When H2 adsorbate on Ru(10-15) predosed with 3.0 tmm per square nanometre (1.35 nm² cell, tmm: trimethylenemethane) is calculated with RPBE//rev-vdW-DF2 (remark: the same calculation in rev-vdW-DF2 missed its lab check on clean surfaces; the search may have missed a lower arrangement of the layer), the chemisorption or physisorption energy (negative if bound) is 0.00 eV. We ran r²SCAN+rVV10//rev-vdW-DF2 on HI on Rh(111) with 11.9 preadsorbed F atoms per nm² (1.01 nm² cell) (remark: the same calculation in rev-vdW-DF2 missed its lab check on clean surfaces; an adsorbed state may be short-lived; the slab's lower magnetic state isn't used) and found that its chemisorption or physisorption energy (negative if bound) is -0.86 eV and its shift in adsorption energy vs. the clean surface (positive if weaker) is 0.04 eV. We ran optB88-vdW//rev-vdW-DF2 on MoO2Cl2 on Mo(321) with 16.2 preadsorbed B atoms per nm² (1.11 nm² cell) (remark: the same calculation in rev-vdW-DF2 missed its lab check on clean surfaces; it may split as it lands; the search may have missed a lower arrangement of the layer) and found that its chemisorption or physisorption energy (negative if bound) is -3.46 eV.